Calculated properties

DFT-LDA predicts that a neutral vacancy on the Se sublattice (site 2 of 4) in Pb6SnSe4Te3 (No. 8) (42-atom cell, from the pure elements) has a formation energy of 2.31 eV.
HSEsol+SOC gives the (100) surface of CaAuInGa (C2/m) (10.4 Å film) (remark: doubtful: it includes the strain energy of another functional's geometry) a surface energy of 0.84 J/m2.
r2SCAN+SOC gives a Cu atom occupying a Ti lattice site in cubic Laves phase TiCo2 (1 in 8) a density of states within about 0.4 eV of the Fermi level of 1.318 states/eV per atom.
r²SCAN predicts that a Pb atom occupying a Ge lattice site (site 3 of 3) in K2Cu3Ge5O14 (No. 2) (1 in 5) has a substitution energy of 3.50 eV.
HSE predicts that Mg2Sc2Ir4B (No. 139) has a density of states within about 0.4 eV of the Fermi level of 0.189 states/eV per atom.
DFT-LDA gives an As atom occupying a S lattice site (next to 4 Ag and 2 Y) in CaYAgS3 (No. 12) (1 in 18) (remark: doubtful: it includes the strain energy of another functional's geometry) a substitution energy of 2.21 eV.
HISS predicts that a Cr atom occupying a Cd lattice site in CdIn2O4 (No. 141) (1 in 4) has a theoretical gap between filled and empty levels of 1.883 eV, a net spin moment of the cell of 4 μB and a largest spin moment on one atom of 3.424 μB.
HSE12s predicts that a ScHfN2(11-20) slab (No. 166) (6.3 Å film) has a work function of 3.11 eV.